Simulation summary

amorphous SiO2 with 4.1 OH per nm², full inhibitor layer of hexamethyldisilazane (bound by SiMe3(NHSiMe3) + H* → SiC3H9* + SiC3H11N), 1.45 nm² cell, 2.8 molecules per nm² by r2SCAN+rVV10 (remark: one patch of a glass that a learned potential made; the slab has a lower form) → mean silicon-oxygen bond length to the surface 1.67 Å, average Bader partial charge of the largest surface-bound fragment of a molecule 0.87 e, change in the surface-normal dipole moment per cell compared with the uninhibited surface, positive if its positive end is on the vacuum side 0.54 e Å